DFT results

With G₀W₀@r²SCAN, we obtain for α-TeO2 (P41212) a calculated smallest vertical QP gap minus fundamental QP gap (G₀W₀ without e–h interaction) of 0.07 eV.
Calculations on Na₂SrSnSe₄ (Fmm2) with G₀W₀@r²SCAN yield a calculated smallest vertical QP gap minus fundamental QP gap (G₀W₀ without e–h interaction) of 0.35 eV.